First-principles data

When WMoC (P3m1) is calculated with PET-MAD-S 1.6 (machine-learned potential) (remark: without LO-TO splitting), the highest-frequency Γ mode without LO–TO splitting is 612 cm⁻¹.